Calculated properties

formula  symmetry  system  theory  remark  result
RbScTe2  P63/mmc  (11-20) surface, 6.4 Å film  HISS+SOC  -  calculated smallest valence-to-conduction band gap at the same k-point 1.961 eV
Ti₂TaC₂Si  #164  Bᵢ⁰, 48-atom cell, from the pure elements  GGA-PBEsol  doubtful  ΔEf 1.00 eV